DFT (r2SCAN) predicts that ScSi₄B₁₈C (C2/m) has a rms displacement along one axis at 298 K (Sc) of 0.102 Å, a rms displacement along one axis at 298 K (Si) of 0.060 Å, a rms displacement along one axis at 298 K (B) of 0.059 Å and a rms displacement along one axis at 298 K (C) of 0.053 Å.